DFT results

Pd2Si (P-62m, No. 189), (10-10) surface, outer planes as cut: Si/Pd/Pd2Si/Pd at depths of 0.0/0.4/1.9/3.4 Å by r²SCAN+rVV10//rev-vdW-DF2 (remark: not checked against measurements) → surface formation energy (at mid-range chemical potentials) 2.2 J m-2
gaseous TiHCl2⁻, triplet, anion of: dichlorohydridotitanium by ωB97X-D3(BJ) → net atomic charge of titanium in the Hirshfeld scheme 0.06 e, net atomic charge of hydrogen in the Hirshfeld scheme -0.26 e, lowest Cl Hirshfeld atomic charge -0.41 e, most positive Hirshfeld charge on a single Cl atom -0.39 e, Hirshfeld spin population on the Ti atom 1.92, Hirshfeld spin population on the H atom 0.02
Ge-O bond breaking by HF(aq) in GeO2 modeled as a Ge(OGeH3)(OH)2-OGeH3 cluster, 3 further explicit waters, etchant at 1 mol/L, associative path by LC-ωPBE-D3(BJ)/SMD//B3LYP-D4 (remark: this method missed its lab check) → Gibbs free energy barrier at 25 °C (largest rise from the reactants or any preceding minimum) 46.0 kJ mol⁻¹, log10 k (Eyring, per bond, k in s⁻¹, 25 °C, 1 M etchant) 4.7
C vacancy near the interface of SiO2 on 4H-SiC(11-20), 0.8 Å into the 4H-SiC from interface 2, at a site bonded to 1 O + 3 Si by hybrid DFT (HSE06) (remark: one site in one model; a metastable level; a charge may be bound only by the small cell; an unsure charge correction; this method missed its lab check) → E(-2/-3) − E_V in terms of the 4H-SiC valence band edge 0.88 eV, depth of the -2/-3 charge transition level below the conduction band edge of 4H-SiC 2.25 eV, (-2/-3) charge transition level above the a-SiO2 VBM 2.99 eV, conduction band minimum of amorphous SiO2 minus the (-2/-3) charge transition level 4.48 eV
the gas-phase ligand exchange WH2Cp2 + Al(CH3)3 → WH2(CH3)Cp + Al(CH3)2Cp by ωB97X-D3(BJ) → reaction entropy ΔS_r (298 K, 1 bar) 42.8 J/(mol K), ΔZPE_rxn -8.7 kJ mol⁻¹
nonpolar orthorhombic Pbcn polymorph of HfO2 at an Ti cation fraction of 6.25%, clamped to the polar phase's (001) plane at -3% biaxial strain, in its own lowest orientation, one quasi-random Hf30Ti2O64 cell by DFT (r2SCAN) (remark: not checked against measurements) → total energy difference with respect to the Pca2_1 ferroelectric film -70.5 meV per formula unit
hydroxylated β-Ga2O3(010) at a terminal OH coverage of 5.8 nm⁻² and a bridging OH coverage of 5.8 nm⁻², C atom (in C3H9Si; bonded to 3 H and Si; one of 3 alike) of the adsorbed product of the step O-H* + SiMe3(NMe2) → O-SiMe3* + HNMe2, coverage 0.73 per nm² by r²SCAN+rVV10 (remark: the product may have lower forms) → internuclear distance of the carbon-hydrogen bond 1.09 Å, internuclear distance of the carbon-silicon bond 1.87 Å, z coordinate relative to the highest non-hydrogen atom of the slab without adsorbate 1.8 Å
Ga-substituted Al0.75Sc0.25N in the zinc blende structure, with a Ga cation site fraction of 8.33%, stress-free, one quasi-random Al32Sc12Ga4N48 cell by r²SCAN+rVV10 → a-axis lattice constant 4.500 Å
amorphous mixed oxide of indium, gallium and zinc in the atomic proportions 2:1:1, In atom (bonded to 6 O; 2.57 Å from the defect) at interstitial H (charge +1; as a hydroxyl; nearest metals Zn at 2.5 Å, Ga at 2.5 Å, In at 2.6 Å, Ga at 2.7 Å and In at 2.8 Å) by LAK on r²SCAN geometries (remark: such values missed their lab check, which had only other elements; a learned potential made the glass) → nuclear quadrupole interaction constant C_Q(¹¹⁵In) -54 MHz
K on W's site in amorphous W2N, mean over sites by DFT (r2SCAN) (remark: not checked against measurements; a learned potential made the glass; only 1 site gave a value; sites were chosen for an easy hop of the host's atom) → binding energy with an adjacent tungsten vacancy, positive when binding is favorable 1.67 eV
amorphous HfO2 film surface with an areal OH density of 6.7/nm², reaction O-H* + HfCl4 → O-HfCl3* + HCl at a full inhibitor layer of HCOOH (bound by HCOOH + OH* → CHO2* + H2O; 6.7 per nm²), less one molecule per cell,, 1.19 nm² cell by rev-vdW-DF2//r²SCAN+rVV10 (remark: not checked against measurements; from a constrained structure, not a true saddle; one patch of a glass that a learned potential made) → E_TS relative to the separated reactants 1.27 eV, E_a from the adsorbed state 2.36 eV, shift of the transition-state energy by the inhibitor, inhibited less uninhibited surface, each at its best site 2.59 eV
gas-phase reaction TaEt5 + HF → TaEt4F + C2H6 by ωB97M-V//PBE0-D3(BJ) → ΔH_298K for the reaction -217.2 kJ mol⁻¹, Gibbs free energy of reaction at 298 K and 1 bar -228 kJ mol⁻¹, Gibbs free energy of reaction at 500 K and 1 bar -233 kJ mol⁻¹, Gibbs free energy of reaction at 700 K and 1 bar -236 kJ mol⁻¹
tetragonal (P42/nmc) HfO2 with Tm on 12.5% of the cation sites and compensating vacancies on 3.12% of the O sites, stress-free, one quasi-random Hf28Tm4O62 cell by r²SCAN+rVV10 (remark: this method missed its lab check; the tetragonal cell is distorted, and is tetragonal only on average; the cell is held, and may deform if free; the atoms moved further after the cell was relaxed, which leaves some stress; nearer to cubic than to tetragonal) → mean static dielectric constant at fixed strain 25.5, lowest principal low-frequency permittivity at constant strain, electronic plus ionic 23.8, intermediate principal static dielectric constant at constant strain 24.7, largest principal static dielectric constant at fixed strain 28.0
an adlayer of CHC on Mo(111), 1.2 nm² cell by RPBE//rev-vdW-DF2 (remark: the surface itself rearranges; at best metastable in rev-vdW-DF2; a forced packing, past saturation) → adsorbate formation energy averaged over the layer, 14.1 nm⁻², with chemical potentials set by CH4(g) and H2(g) 3.78 eV
surface reaction Ni(CH2CHCH2)2_ads → Ni(CH2CHCH2)_ads + CH2CHCH2_ads at the Al/Ni-terminated (110) surface of NiAl by optB88-vdW//rev-vdW-DF2 (remark: this method puts whole depositions too far uphill) → reaction energy with each species adsorbed separately -0.46 eV
rutile-type TiO2(110) fluorinated to 5.2 terminal F and 5.2 bridging F per square nanometer, etch step *TiF + *O + HF(g) + HF(g) → *TiF-F + *O-H + HF(g) (HF splitting its H-F bond over TiF and O, with a second HF as the proton's relay), 1.15 nm² cell by ωB97M-V//r²SCAN+rVV10 (remark: not checked against measurements; a better way to the gas may need less; sensitive to the slab's thickness; the surface is metastable, as it has a lower form) → product desorption energy 0.35 eV
the aqueous cleavage of the Si-C bond of SiF3-CH3 (a cluster model of a low-k organosilicate) by acid hydrolysis with H3O⁺, 4 further explicit waters, etchant at 1 mol/L, associative path by PBE0-D3(BJ)/SMD//B3LYP-D4 (remark: this method missed its lab check; probably too high, as the hydronium must stay beside the bond) → ΔG_RC relative to isolated reactants (T = 25 °C) 31.0 kJ mol⁻¹, Gibbs free energy difference ΔG at 25 °C of transition state 1 (Si-O formation accompanied by H transfer) with respect to the sum of the isolated reactants 74.5 kJ mol⁻¹, Gibbs free energy of the intermediate (adduct) relative to the separated reactants at 25 °C 68.8 kJ mol⁻¹, Gibbs energy of the second transition state relative to the separated reactants (Si-O forms, Si-C breaks and H transfer, 25 °C) 164.9 kJ/mol, relative Gibbs energy of the post-reaction complex (25 °C, separated reactants as zero) -36.1 kJ mol⁻¹
gas-phase silylation Ir(C2H4)2Cp + SiH4 → Ir(C2H4)2(SiH3) + CpH by PW6B95-D3(BJ)//ωB97X-D3(BJ) (remark: not checked against measurements) → 298 K reaction enthalpy 118.9 kJ mol⁻¹
adsorbate-free Cu (111) facet, C atom (in C2H6Si; bonded to 3 H and Si; one of 2 alike) of the adsorbed product of the step SiMe3* → SiMe2* + Me* (earlier: SiMe3(NMe2) dissociates at its bond to NMe2), coverage 1.14 per nm² by r²SCAN ΔSCF on r²SCAN+rVV10 geometries (remark: not checked against measurements; the product may have lower forms) → C 1s core-electron binding energy shift (ΔCEBE) from C with 3 H and one Si as bonded neighbours in an isolated DMATMS molecule, adsorbate-free work function added -0.94 eV, initial-state component of the C 1s chemical shift with respect to C with one Si and 3 H neighbours in N,N-dimethyltrimethylsilylamine vapour, after addition of the pre-adsorption surface work function 1.40 eV, final-state component of the C 1s CLS vs C bonded to 3 H and Si in Me3SiNMe2(g), with the adsorbate-free surface work function Φ added -2.34 eV
wurtzite GaN (P63mc, No. 186), vacancy–F defect pair (VGa–FN), net spin 1 μB at charge 0 and 0 μB at charge -1 by HISS + one-dimensional multiphonon theory with HSE06 coupling (remark: from an extrapolated curve; other routes probably dominate; such values missed their lab check badly, and real capture can be far faster) → hole capture cross-section σ_p at room temperature via direct multiphonon emission, defect charge q = -1 before capture 9.5e-19 cm²
three-coordinated Si defect (2 × Si, 1 × O neighbors) near the interface of Si(001) with SiO2, 1.2 Å into the Si from interface 1, total charge 0, reaction: Si• + HF → Si-F + H by RPBE (remark: one path at one site in one model; the released atom ends up bonded, not free; more than one step, with one saddle converged; not checked against measurements) → E_a (forward) 0.74 eV, activation energy for the reverse reaction, E_a,r 1.75 eV
amorphous In-Zn oxide (In:Zn = 2:1), O atom (bonded to 2 In and 1 Zn at 1.98 to 2.19 Å), defect-free, quenched sample 2 by DFT (r2SCAN) (remark: such values missed their lab check; a learned potential made the glass; the sign means little, as η is near 1) → NQCC C_Q for ¹⁷O -2.67 MHz, quadrupolar asymmetry 1
rutile GeO2, S incorporated on the O sublattice (SO) by r²SCAN with HSE06 band edges → zero-phonon line (ZPL) for electron capture at q = +1 2.28 eV, reorganization energy for electron capture by the q = +1 defect 0.90 eV, mean energy of the phonons coupled to electron capture by a center of charge +1 74 meV, Huang–Rhys factor (lower bound) for electron capture in the +1 charge state 12.3, classical ΔE_b for nonradiative electron capture at charge +1 0.52 eV, PL band width W(300 K) for electron capture by the +1 state 0.64 eV
gas-phase dissociative electron attachment e⁻ + NiH(dmap) → NiH⁻ + dmap, dmap: 1-dimethylamino-2-propoxo by B2GP-PLYP-D3(BJ)//ωB97X-D3(BJ) (remark: not checked against measurements; a ground state's spin is unsure) → E_th (thermochemical, 0 K) 3.85 eV